First-principles data

According to GFN1-xTB (tight binding), ordered Sn₀.₁Si₀.₄Ge₀.₅ in R3m has a c44 of 29.01 GPa, a Poisson's ratio (Voigt–Reuss–Hill average) of 0.300, a hardness (Vickers, empirical estimate) of 5.003 GPa, a longitudinal wave velocity of the polycrystalline aggregate of 5.308 km/s, a polycrystalline shear wave velocity of 2.839 km/s and a θD^el of 327.3 K.
According to PBE, rock-salt vanadium monocarbide has a c44 of 196.7 GPa, a Poisson's ratio (Voigt–Reuss–Hill average) of 0.216, a longitudinal wave velocity of the polycrystalline aggregate of 10.17 km/s, a polycrystalline shear wave velocity of 6.122 km/s and a θD^el of 970.3 K. When it is measured, the Poisson's ratio is 0.22 (298 K).
At the PET-OMat-S (machine-learned potential) level, MnFePd₂ in P4/mmm (remark: not the ground state) shows a c44 of 79.54 GPa, a Poisson's ratio (Voigt–Reuss–Hill average) of 0.331, a longitudinal wave velocity of the polycrystalline aggregate of 4.498 km/s, a polycrystalline shear wave velocity of 2.261 km/s and a θD^el of 310.3 K.
According to PET-OMat-S (machine-learned potential), Pb₂CuS₃ in P-6 has a c44 of 0.66 GPa.